DFT results

HSE06 + one-dimensional multiphonon theory gives the As_{Si}-Sc_{Si} associate in 4H-SiC (on the hexagonal site of Si and the quasi-cubic site of Si, net spin 1 μB at charge +1 and 0 μB at charge 0) (remark: such values missed their lab check badly, and real capture can be far faster) a hole-capture cross section of the 0 charge state at 300 K, direct multiphonon process of 1.2e-14 cm², a hole-capture cross section of the 0 charge state at 150 K, direct multiphonon process of 1.8e-14 cm², a hole-capture cross section of the 0 charge state at 450 K, direct multiphonon process of 8.9e-15 cm², a direct multiphonon hole capture coefficient at 300 K for the defect in charge state 0 of 1.1e-07 cm³/s and an apparent activation energy Eσ for hole capture at charge 0, from the cross-section near 300 K of -0.02 eV.